Calculated properties

non-crystalline InGaZnO4, Zn atom (bonded to 4 O; 3.33 Å from the defect) at interstitial H (charge -1; as H on metal; nearest metals Zn at 1.7 Å, Zn at 1.7 Å, In at 2.6 Å, Ga at 3.3 Å and Zn at 3.3 Å) by LAK on r2SCAN geometries (remark: such values missed their lab check; a learned potential made the glass; usually not the lowest form at this charge) -> C_Q(⁶⁷Zn) 17.9 MHz